First-principles data

compound, symmetry, case, theory, remark, result
HfBr4 on a Si(100)-(2×1) slab whose dimer atoms each carry one Cl, -, "coverage 0.85 per nm², reacted: split into HfClBr3 (with Cl from the surface, unbound) and Br (on Si), 1 Br-Hf bond opened", r2SCAN+rVV10, not checked against measurements; other products may be lower, reactive adsorption energy from the gas (negative if exothermic) -0.43 eV
bare Mo(110), -, "recoil ejection of Mo from the surface, kick along the outward normal to the Mo atom, which has 10 Mo-Mo bonds to the surface and is outermost, 0.84 nm² cell at 0 K, one trajectory after a recoil of 8.041 eV", r2SCAN molecular dynamics, -, gain in potential energy (at 138.38 fs) 6.85 eV; gain in potential energy (at 174.38 fs) 7.01 eV; gain in potential energy (at 216.38 fs) 7.23 eV
ruthenium aluminide, "Pm-3m, No. 221", "Ta impurity, chemical potentials bounded by the elemental phases or spontaneous vacancy formation, competing compounds not considered", DFT (r2SCAN), this method missed its lab check; this route is in doubt, "equilibrium activation energy of diffusion by Ru vacancies, from its most stable site (Ru-rich) 6.22 eV; equilibrium activation energy of diffusion by Al vacancies, from its most stable site (Ru-rich) 6.67 eV; equilibrium activation energy of diffusion by Ru vacancies, from its most stable site (Al-rich) 2.29 eV; equilibrium activation energy of diffusion by Al vacancies, from its most stable site (Al-rich) 8.43 eV"
wurtzite Al0.83Sc0.17N:O with 12.5% anion-site substitution and 4.17% of cation sites vacant for charge compensation, -, "cell and ions relaxed to zero stress, one Al38Sc8N42O6 SQS cell, single ferroelectric domain", hybrid DFT (HSE06), the same calculation in r2SCAN+rVV10 missed its lab check, "piezoelectric constant d33 15.2 pm/V; piezoelectric constant d31 -5.9 pm/V; piezoelectric constant d15 -2.6 pm/V; piezoelectric constant d33,f of a clamped film (along c) 9.32 pm/V"
an isolated pair of neutral Al and Tl atoms, -, "lowest electronic state found, head-on collision, by centre-of-mass energy", scalar-relativistic LDA, not checked against measurements, distance of closest approach (at 300 eV) 0.818 Å; distance of closest approach (at 1000 eV) 0.574 Å; distance of closest approach (at 3000 eV) 0.3992 Å
gas-phase DEA reaction AsOCl + e⁻ → AsO + Cl⁻, -, -, r2SCAN-D4//ωB97X-D3(BJ), not checked against measurements, thermochemical threshold energy at 0 K -0.03 eV
anatase TiO2, I41/amd, "N on O's site, charge +2, spin 1/2, about Cs symmetry", hybrid DFT (HSE06), this charge is never the stable one, net spin on all the N atoms 0.72 electrons; net spin on all the O atoms 0.32 electrons; net spin on all the Ti atoms -0.03 electrons
nickel monosilicide, "Pnma, No. 62", one P atom captured by the Ni monovacancy, RPBE on rescaled r2SCAN geometries, not checked against measurements, log10 of the vacancies per host atom needed to trap half of the P (100 °C) -24.3; log10 of the vacancies per host atom needed to trap half of the P (400 °C) -13.7; log10 of the vacancies per host atom needed to trap half of the P (800 °C) -8.9